Simulation summary

At the revPBE level, NaLiTaNbO6 [R3] (remark: doubtful) shows a CBM effective mass of 2.22 mₑ. According to PBE+D3(BJ), Nb4FeSe8 [C2/m] has a DOS near E_F (about ±0.4 eV) of 0.505 states/eV per atom. According to GGA-PBE, a 2D slab of Mo3ReS8 has a DOS near E_F (about ±0.4 eV) of 0.298 states/eV per atom. At the LDA level, a 2D slab of ZrTe2 [P-3m1] (3 layers thick) shows a DOS near E_F (about ±0.2 eV) of 0.332 states/eV per atom. According to HSE06@PBE, In2AlGaS6 [R3] has a calculated E_gap of 1.57 eV. According to r²SCAN+D3(BJ), HfZrTa2Te8 [P2/m] has a unit-cell edge length a of 6.628 Å, a unit-cell parameter b of 3.825 Å and a c of 13.58 Å. According to GGA-PBEsol, SnSi2CGe2 [I-4m2] has an atomic volume of 18.9 Å^3/atom. At the GGA-PBE level, Bi incorporated on the Te sublattice (next to 2 Ga) in AlGaS2Te [Imm2] (site fraction 1/6) shows a total magnetic moment per cell of 1 μ_B and a largest local magnetic moment (spin contribution) of 0.754 μ_B. According to r²SCAN, VTaC2 [P4/mmm] has a lowest q = 0 optical phonon frequency ν_opt (minus sign if imaginary) of 199.2 cm^-1. According to PBE+D3(BJ), TaWS4 [P-6m2] has a DOS near E_F (about ±0.4 eV) of 0.326 states/eV per atom, a shear modulus (VRH average) of 39.25 GPa, a modulus of elasticity (Hill average) of 97.48 GPa, an elastic stiffness coefficient c11 of 223.2 GPa, an elastic stiffness coefficient c12 of 61.02 GPa and an elastic stiffness coefficient c13 of 8.64 GPa. At the r²SCAN level, Nb substituting for Ta (site 2 of 4) in TiTa2AlC2 [P3m1] (25% Nb) shows a DOS near E_F (about ±0.4 eV) of 0.326 states/eV per atom. According to rev-vdW-DF2, Br incorporated on the S sublattice (site 3 of 4) in InGa3S4 [P3m1] (site fraction 1/16) has a ΔE_sub of 0.81 eV.